| crystal | space group | theory | result |
|---|---|---|---|
| MgZrPt2Sb2 | P-4m2 | optB86b-vdW | formation energy from the elements -0.84 eV atom⁻¹ |
| Cs₄PdSn₄ intermetallic | I222, No. 23 | HSE06 | calculated Eg (direct) 1.10 eV |
| rhenium osmium boride Re₂Os₅B₄ | R3m, No. 160 | PBE | formation energy from the elements -0.18 eV atom⁻¹ |
| magnesium nickel chloride MgNiCl₄ | R-3m, No. 166 | r²SCAN+U | density 2.81 g cm⁻³; ΔE vs. competing phases 7 meV/atom |
| cesium gold silicide Cs₂Au₂Si | Fd-3m, No. 227 | PBE | density 6.43 g cm⁻³; ΔE vs. competing phases 71 meV/atom; E_coh 2.63 eV atom⁻¹; Fermi-level density of states 0.69 per eV per atom |
| KNaSO4 | P-3m1 | HSE06 | calculated bandgap energy 6.98 eV |
| magnesium cadmium fluoride Mg₂CdF₆ | R-3, No. 148 | r²SCAN+rVV10 | shear modulus G 21.4 GPa; modulus of elasticity in tension 53 GPa |
| rubidium cadmium scandium fluoride RbCdScF₆ | F-43m, No. 216 | r2SCAN | volume per atom 17.0 Å³/atom |
| plutonium vanadium oxide PuVO₄ | I4₁/amd, No. 141 | r²SCAN+U | density 6.97 g cm⁻³; ΔE vs. competing phases 15 meV/atom |
| rubidium gadolinium telluride RbGdTe₄ | P4/nbm, No. 125 | PBE | total magnetic moment per atom 0.00 μB per atom |
| CsOH | P4mm, No. 99 | r²SCAN+rVV10 | density 4.59 g cm⁻³; ΔE vs. competing phases 49 meV/atom; E_coh 3.41 eV atom⁻¹ |
| CaBe(CO₃)₂ | C2, No. 5 | HSE06 | calculated bandgap energy 7.24 eV |
| CONBr | Cm | r²SCAN+rVV10 | total magnetic moment per atom 0.00 μB per atom |
| TiRh₂ intermetallic | P6₄22, No. 181 | PBE | total magnetic moment per atom 0.00 μB per atom |
| titanium iron ruthenium boride Ti₂FeRuB₂ | Pmn2₁, No. 31 | PBEsol | total magnetic moment per atom 0.00 μB per atom |
| manganese nitride MnN | F-43m, No. 216 | r2SCAN | density 5.22 g cm⁻³; E_coh 4.45 eV atom⁻¹; Fermi-level density of states 0.695 per eV per atom |